Calculated properties

MS-PBEl run on Al₃Ir (P6₃/mmc), In at the Al position (3-fold site), 4.17% In-doped finished: N(E) within ~0.4 eV of EF = 0.227 states/eV per atom
DFT-LDA run on AuScBaS₃ (010) (P2₁/m), 7.8 Å thick layer finished: IP = 5.56 eV
HSE run on NiYP (P6₃/mmc), neutral Ni on the Y site (site 1 of 2), 36-site supercell (remark: doubtful: the average over energy may be far from the value at the Fermi level itself, and can even change the other way) finished: N(E) within ~0.4 eV of EF = 0.332 states/eV per atom
DFT-LDA run on CdMgI₄ (P2/m) finished: average electron effective mass = 0.33 m_0
HISS run on titanium monoaluminide (0001) (R3̄m), 9.1 Å thick layer finished: calculated bandgap energy = 0.00 eV; vs observed: bulk TiAl (phase not stated): band gap = 0 eV (metallic, no gap)
HSE run on Sr4PbO5 (I4) finished: lattice constant a = 8.139 Å, unit cell dimension c = 5.221 Å
GGA-PBEsol run on LuCrO4 (I41/amd), neutral O vacancy, 36-atom cell, from the pure elements finished: formation energy = 4.32 eV
HSE run on MnScLi₂Se₄ (P2/m), As at the Se position (next to 3 Li, 2 Mn and 1 Sc), substitution level 1/16 (remark: doubtful: it includes the strain energy of another functional's geometry) finished: ΔE_sub = 1.83 eV